DFT results

CaCu5-type LaCu5 (P6/mmm, #191) / r²SCAN / lanthanum 5d density of states at the Fermi energy per eV per lanthanum atom 1.35 / lanthanum 4f density of states at the Fermi energy per eV per lanthanum atom 0.091 / copper 3d density of states at the Fermi energy per eV per copper atom 0.16
orthorhombic Cr5Ir6Al (Immm, #71) / r²SCAN / chromium 3d density of states at the Fermi energy per eV per chromium atom 0.76 / iridium 5d density of states at the Fermi energy per eV per iridium atom 0.53 / aluminum 3p density of states at the Fermi energy per eV per aluminum atom 0.21
TiMnRh2 (P4/mmm) / r²SCAN / titanium 3d density of states at the Fermi energy per eV per titanium atom 0.22 / manganese 3d density of states at the Fermi energy per eV per manganese atom 0.038 / rhodium 4d density of states at the Fermi energy per eV per rhodium atom 0.16
tetragonal Mg2HfRh5B2 (P4/mbm, #127) / r²SCAN / hafnium 5d density of states at the Fermi energy per eV per hafnium atom 0.33 / rhodium 4d density of states at the Fermi energy per eV per rhodium atom 0.23 / boron 2p density of states at the Fermi energy per eV per boron atom 0.16
orthorhombic FeCo (Imma, #74) / r²SCAN / iron 3d density of states at the Fermi energy per eV per iron atom 0.34 / cobalt 3d density of states at the Fermi energy per eV per cobalt atom 0.39
tetragonal ScTiRuRh (P4mm, #99) / r²SCAN / scandium 3d density of states at the Fermi energy per eV per scandium atom 0.19 / titanium 3d density of states at the Fermi energy per eV per titanium atom 0.31 / ruthenium 4d density of states at the Fermi energy per eV per ruthenium atom 0.094 / rhodium 4d density of states at the Fermi energy per eV per rhodium atom 0.22
cubic SrCaAgGa (F-43m, #216) / r²SCAN / strontium 4d density of states at the Fermi energy per eV per strontium atom 0.60 / calcium 3d density of states at the Fermi energy per eV per calcium atom 0.40 / silver 4d density of states at the Fermi energy per eV per silver atom 0.071 / gallium 4s density of states at the Fermi energy per eV per gallium atom 0.017 / gallium 4p density of states at the Fermi energy per eV per gallium atom 1.40
monoclinic Ba2Au6GeSi (C2/m, #12) / r²SCAN / barium 5d density of states at the Fermi energy per eV per barium atom 0.49 / gold 5d density of states at the Fermi energy per eV per gold atom 0.070 / germanium 4s density of states at the Fermi energy per eV per germanium atom 0.10 / germanium 4p density of states at the Fermi energy per eV per germanium atom 0.34 / silicon 3p density of states at the Fermi energy per eV per silicon atom 0.32